vacant Si site in freestanding monolayer MoSi2N4 was studied in hybrid DFT (HSE06) (remark: not checked against measurements), where its formation energy when neutral (from diamond-structure Si) equals 10.70 eV.
O substitutional at the Te site of freestanding single-layer 2H-WTe2 was studied in r²SCAN+rVV10 (remark: not checked against measurements), where its neutral-state formation energy with gaseous O2 and solid tellurium as the reference phases equals -2.11 eV.
substitutional C on the Sn site in freestanding 1T-SnS2 monolayer was studied in hybrid DFT (HSE06) (remark: not checked against measurements), where its formation energy when neutral (from graphite and α-Sn) equals 4.59 eV.
Within r²SCAN+rVV10, an adatom of Sc on free-standing monolayer 2H-WS2 (remark: not checked against measurements) is found to have a charge-neutral formation energy, hcp Sc reference of 2.27 eV.
Within rev-vdW-DF2, a vacancy of S beside a vacancy of S across the layer in free-standing monolayer SnS (puckered) (remark: not checked against measurements) is found to have an E_f^0 referenced to α-sulfur of 3.95 eV, an energy of formation when neutral, tin-rich environment of 2.28 eV and an energy of formation when neutral, sulfur-rich environment of 3.95 eV.
a single In atom adsorbed on a suspended 2H-MoSe2 monolayer was studied in hybrid DFT (HSE06) (remark: not checked against measurements), where its formation energy in the neutral charge state (μ_In from bulk In) equals 1.36 eV.
Within hybrid DFT (HSE06), O2 on Se's site in free-standing monolayer 1T-SnSe2 (remark: not checked against measurements) is found to have a neutral-state formation energy with gaseous O2 and solid selenium as the reference phases of -1.85 eV.
Bi substitutional at the Mo site of freestanding single-layer 2H-MoS2 was studied in rev-vdW-DF2 (remark: a lower bound, as the guest's own compounds aren't counted; not checked against measurements), where its neutral-state formation energy at Mo-rich chemical potentials, with solid bismuth as the Bi source equals 6.24 eV and its neutral-state formation energy at S-rich chemical potentials, with solid bismuth as the Bi source equals 3.56 eV.
Se replacing one S atom in an isolated Janus MoSSe monolayer of 2H type was studied in hybrid DFT (HSE06) (remark: not checked against measurements), where its neutral-defect formation energy with μ_Se from solid Se and μ_S from α-S equals 0.24 eV.
substitutional In on the Sn site in freestanding SnO monolayer was studied in r²SCAN+rVV10 (remark: not checked against measurements), where its neutral-defect formation energy with μ_In from solid In and μ_Sn from α-Sn equals 0.69 eV.
Within rev-vdW-DF2, substitutional Mo on the Pt site in freestanding 1T-PtSe2 monolayer (remark: a lower bound, as the guest's own compounds aren't counted; not checked against measurements) is found to have a ΔEf, neutral charge state, Pt-rich, Mo supplied by bcc Mo of 0.94 eV and a ΔEf, neutral charge state, Se-rich, Mo supplied by bcc Mo of 0.06 eV.
Within hybrid DFT (HSE06), bismuth adatom on a single layer of GaSe in vacuum, with no substrate (remark: not checked against measurements) is found to have a formation energy in the neutral charge state (μ_Bi from bulk Bi) of 2.26 eV.
a vacancy of Te beside a vacancy of Te across the layer in free-standing monolayer 2H-MoTe2 was studied in r²SCAN+rVV10 (remark: not checked against measurements), where its formation energy in the neutral charge state (μ_Te from bulk Te) equals 4.29 eV, its energy of formation when neutral, molybdenum-rich environment equals 3.62 eV and its energy of formation when neutral, tellurium-rich environment equals 4.29 eV.
a cross-layer V_S–V_S divacancy in free-standing monolayer 1T-HfS2 was studied in hybrid DFT (HSE06) (remark: depends on the cell's size; not checked against measurements), where its E_f^0 referenced to α-sulfur equals 8.13 eV, its energy of formation when neutral, hafnium-rich environment equals 2.81 eV and its energy of formation when neutral, sulfur-rich environment equals 8.13 eV.
Within rev-vdW-DF2, a single Cr atom adsorbed on a suspended 2H-WSe2 monolayer (remark: not checked against measurements) is found to have an E_form (neutral, bcc Cr reference) of 3.44 eV.
Within r²SCAN+rVV10, B on N's site beside a vacancy of N in free-standing monolayer h-BN (remark: depends on the cell's size; not checked against measurements) is found to have a formation energy when neutral (from α-B and N2 gas) of 13.12 eV, an energy of formation when neutral, boron-rich environment of 7.74 eV and an energy of formation when neutral, nitrogen-rich environment of 15.81 eV.
Te on S's site in free-standing monolayer GaS was studied in hybrid DFT (HSE06) (remark: not checked against measurements), where its neutral-defect formation energy with μ_Te from solid Te and μ_S from α-S equals 0.84 eV.
substitutional Ge on the Se site in freestanding InSe monolayer was studied in hybrid DFT (HSE06) (remark: not checked against measurements), where its formation energy when neutral (from diamond-structure Ge and solid Se) equals 2.92 eV.
substitutional H on the S site in freestanding 1T-PtS2 monolayer was studied in r²SCAN+rVV10 (remark: a lower bound, as the guest's own compounds aren't counted; not checked against measurements), where its defect formation energy in the neutral charge state, Pt-rich limit, H2 gas as the H reservoir equals 1.45 eV and its defect formation energy in the neutral charge state, S-rich limit, H2 gas as the H reservoir equals 2.00 eV.
Ni adatom on free-standing monolayer black phosphorus was studied in rev-vdW-DF2 (remark: not checked against measurements), where its formation energy for charge state q = 0, with μ_Ni from face-centered cubic Ni equals 0.74 eV.
Within hybrid DFT (HSE06), Rh on Pd's site in free-standing monolayer PdSe2 (pentagonal) (remark: a hybrid suits the metal reservoir poorly; a lower bound, as the guest's own compounds aren't counted; not checked against measurements) is found to have an E_form of the neutral defect, Se-rich, Rh reference: fcc bulk of -0.77 eV and an E_form of the neutral defect, Pd-rich, Rh reference: fcc bulk of 0.53 eV.
Within hybrid DFT (HSE06), substitutional Ti on the Zr site in freestanding 1T-ZrSe2 monolayer (remark: not checked against measurements) is found to have a formation energy when neutral (from hcp Ti and hcp Zr) of 0.98 eV.
Within r²SCAN+rVV10, an adatom of S on the S face on free-standing monolayer WSSe (Janus 2H) (remark: not checked against measurements) is found to have an E_f^0 referenced to α-sulfur of 1.19 eV.
Within r²SCAN+rVV10, a vacancy of Se beside a vacancy of Se in the same plane in free-standing monolayer 1T-HfSe2 (remark: depends on the cell's size; not checked against measurements) is found to have a formation energy in the neutral charge state (μ_Se from bulk Se) of 7.10 eV, an energy of formation when neutral, hafnium-rich environment of 2.70 eV and an energy of formation when neutral, selenium-rich environment of 7.10 eV.